Simulation summary

Compound; Space group; Functional; Heat of formation [eV atom⁻¹]; lab value
HfVCSi; Pmn21; PET-MAD-S 1.6 (machine-learned potential); -0.48; -
MnTe2; P-3m1; rVV10; -0.17; MnTe2 (Pa-3): formation enthalpy = -125.6 kJ/mol, or -0.4339 eV/atom